First-principles data

GGA-PBEsol gives trigonal Ag$_{2}$In$_{3}$ [P$\bar{3}$m1] an electronic density of states near the Fermi level (within about 0.2 eV) of 0.388 states/eV per atom, an isotropically averaged Drude plasma energy of 7.524 eV, an ab-plane unscreened plasma frequency of 7.345 eV, a free-carrier plasma energy in the c direction of 7.870 eV, an orientationally averaged ρλ figure of merit of 10.51 10⁻¹⁶ Ω m² and an in-plane ρ$_{0}$ × λ (⊥ c) of 11.07 10⁻¹⁶ Ω m².